| compound | symmetry | system | theory | remark | result |
|---|---|---|---|---|---|
| AgCl5Na4 | Immm | - | PW91 | - | computed minimum direct band gap 3.018 eV |
| C3Mo2NZr2 | R-3m | - | PET-MAD-S 1.6 (machine-learned potential) | - | bulk elastic modulus 263 GPa |
| CoGd2MnPb2 | P-4m2 | - | MACE-MPA-0 (machine-learned potential) | - | bulk elastic modulus 58 GPa |
| BaWGe | P4/nmm | on the lattice of BaMnGe | PBE | - | N(E) within ~0.2 eV of E_F 0.685 states/eV per atom |
| AgBrClLi | P3m1 | (10-10) biaxial strain, ε = +2% | PET-OMAD-S (machine-learned potential) | - | E_strain 1.379 meV per atom; mean in-plane stress σ_∥ (positive = tensile) 0.458 GPa |
| CdZn4S5 | R3m | - | SevenNet-0 (machine-learned potential) | - | ΔH_f -0.8 eV per atom |
| GaAl3N4 | Cm | - | PET-MAD-S 1.6 (machine-learned potential) | - | V/N 11 Å^3/atom |
| C2LuMn | Pnma | - | PBE | - | maximum spin magnetic moment on a single atom 0.000 μB |
| CdMgSe2 | R3m | (10-10) biaxial strain, ε = -0.5% | PBE0@PBE | - | computed minimum direct band gap 2.740 eV |
| NbPS4 | I-4 | (001) biaxial strain, ε = -2% | PBEsol | - | lattice parameter a 5.476 Å; lattice constant c 9.657 Å; D_calc 2.891 g/cm3; mean NN distance 2.166 Å; minimum first-shell distance around P 2.137 Å; first-shell P bond distance (max.) 2.137 Å |
| aluminum oxide chloride | Pmmn | +2% axial strain in the [100] direction | PBE+D3(BJ) | without LO-TO splitting | ω_max(Γ) 803 cm⁻¹ |
| AlB4Sb5 | Imm2 | - | PET-OMAD-S (machine-learned potential) | - | lowest optical-branch frequency at the BZ center (negative for an imaginary mode) 69.93 cm⁻¹ |